We ran r2SCAN on IrInSn2 (Cmcm) and found that its mean atoms-in-molecules (AIM) charge on Ir is -1.31 e, its mean atoms-in-molecules (AIM) charge on In is 0.59 e and its mean atoms-in-molecules (AIM) charge on Sn is 0.36 e.